Simulation summary

thermal ALD of RuAl on Al-terminated RuAl(100) using RuF5 followed by AlH3(N(CH3)3), doses: 10 Pa for 2 s then 100 Pa for 10 s, with 5 s purges by a mean-field microkinetic model on optB88-vdW//rev-vdW-DF2 (worse than guessing on published processes) (remark: this model missed its lab check; some by-products' volatility is assumed; saturation is unsure, as dense layers rebuild the surface; no growth of RuAl, with solid AlF3 favoured; that may be false, as this functional puts deposition too far uphill; the co-reactant alone keeps depositing its own metal; not yet steady) -> net Al growth per cycle (300 °C) -0.056 atoms/nm², net Ru growth per cycle (300 °C) 0.00 atoms/nm²
ferroelectric LiNbO3 (space group R3c), Nb-site Mg by DD-RSH-CAM (remark: this charge state isn't settled) -> distance from the Mg atom to its nearest neighbour, O (charge +3) 1.87 Å, displacement of the Mg atom from the lattice site (charge +3) 0.70 Å
Si, complex formed by interstitial Si and a substitutional Ge impurity, charge -1, spin 1/2, about Cs symmetry, nucleus: Si with 4 Si at 2.35 to 2.47 Å and 1 Ge at 2.53 Å, 2.53 Å from the atom with the most spin, mean of 2 alike by DFT-HSE06 (remark: probably depends on the cell's size; sensitive to the k-mesh; the isotropic part lacks core polarization) -> principal ²⁹Si hyperfine value (smallest in size) 20.1 MHz, principal ²⁹Si hyperfine value (middle in size) 21.0 MHz, principal ²⁹Si hyperfine value (largest in size) 22.6 MHz
interstitial O in a Pt(111)/m-HfO2(010)/Pt(111) stack, 2.9 Å inside the electrode from interface 1, 9.4×10¹³ per cm² by LAK (remark: one site in one model; run without spin; not checked against measurements) -> formation energy at the electrode's Fermi level (against O2 molecules) 1.26 eV
anatase polymorph of TiO2 with 1 Ca and 2 Ta incorporated substitutionally at Ti sites for every 16 formula units, lowest arrangement found, stress-free by DFT-PBEsol (remark: the same calculation in r2SCAN+rVV10 missed its lab check; the rutile cell can't hold a distortion that may lower it; these methods wrongly put other TiO2 phases below rutile) -> energy relative to the rutile phase -42.9 meV per formula unit
a-InGaZnO (In:Ga:Zn = 4:2:3), Ga atom (neighbours O at 1.80, 1.83 and 1.94 Å; H at 1.58 Å; nearest metal Zn at 2.93 Å; 1.58 Å from the defect) at an O vacancy holding two H (charge +2; as one H on metal and a hydroxyl; the missing O was bonded to 1 In, 1 Ga and 2 Zn; nearest metals Ga at 1.8 Å, Zn at 2.1 Å, In at 2.5 Å, Zn at 2.9 Å and Zn at 3.5 Å) by DFT-r2SCAN (remark: not checked against measurements; a learned potential made the glass; without the cell's charged background, about 0.2 eV higher per unit of positive charge; with the core hole its sign may differ) -> initial-state Ga 1s binding-energy shift (relative to its element's mean in the defect-free film) 0.60 eV, initial-state Ga 1s binding-energy shift (relative to the same atom without the defect) 0.65 eV
clean TiN (100) facet, (tert-butyl)(dimethylamino)dimethylsilane adsorbed, 1.16 nm² cell by r²SCAN+rVV10 -> shortest distance from the molecule's N to the surface's Ti 2.68 Å, elongation of the molecule's most stretched Si-N bond on adsorption 3 %, net Bader charge of the adsorbed molecule -0.07 e
adsorbed CH4 on the Ru/Si-terminated (110) surface of CsCl-type RuSi by r²SCAN+rVV10//rev-vdW-DF2 (remark: the same calculation in rev-vdW-DF2 missed its lab check on binding energies) -> harmonic free energy of adsorption at 10 Pa (200 °C) 0.64 eV, harmonic free energy of adsorption at 10 Pa (300 °C) 0.80 eV, harmonic free energy of adsorption at 10 Pa (400 °C) 0.94 eV
hydroxylated monoclinic ZrO2(-111), with 4.5 bridging OH per nm², full inhibitor layer of acetic acid (bound by AcOH + OH* → C2H3O2* + H2O), 1.33 nm² cell, 4.5 molecules per nm² by ωB97M-V//r²SCAN+rVV10 (remark: r2SCAN+rVV10 missed its lab check on layers' densities and losses) -> mean reaction energy per molecule -0.89 eV, reaction energy of putting back the most weakly held molecule -0.36 eV
NH3* + O* → NH2* + OH* on the N-terminated ε-TaN(10-11) surface by rev-vdW-DF2 -> N-H distance in the transition state (breaking bond) 1.47 Å, H-O distance in the transition state (forming bond) 1.16 Å, magnitude of the transition state's imaginary frequency (rigid slab) 967 cm-1, net Bader charge on the adsorbate in the transition state -1.19 e, zero-point correction to the forward barrier -0.16 eV
non-crystalline InGaZnO4 formed by cooling at 3 kelvin per picosecond, O atom (bonded to 2 In and 1 Ga at 1.84 to 2.19 Å), defect-free, quenched sample 4 by HSE06 on r²SCAN geometries (remark: such values missed their lab check; a learned potential made the glass) -> quadrupole coupling C_Q of ¹⁷O 4.52 MHz
the aqueous cleavage of the Si-F bond of Si(OH)2F-F by water, 3 further explicit waters, in pure water, an alternative to the lowest path found, associative path by LC-ωPBE-D3(BJ)/SMD//B3LYP-D4 (remark: this method missed its lab check) -> Gibbs energy barrier at 25 °C (largest rise from the reactants or any minimum reached first) 49.3 kJ/mol